{"compound": "hydroxylated m-HfO2(001) slab with 7.6 bridge-bonded OH per nm² of surface", "system": "surface Hf atom (bonded to 6 O, and to O of the adsorbate; 1.1 Å below the adsorbate-free surface's top heavy atom) beside the adsorbed product of the step O-HfCl3* + H2O → O-HfCl2(OH)* + HCl (earlier: HfCl4 binds at O-H and loses Cl as HCl), surface coverage 0.95 nm⁻²", "method": "r2SCAN ΔSCF on r2SCAN+rVV10 geometries", "remark": "its lab check passed, but had no case like this; the product may have lower forms; less sure for a transition metal in a compound", "E_B(Hf 4f7/2) − E_B(substrate Hf 4f7/2) [eV]": 0.26, "Hf 4f7/2 initial-state shift vs. the substrate line [eV]": 0.07, "core-hole screening contribution to the Hf 4f7/2 BE shift relative to the substrate signal [eV]": 0.19}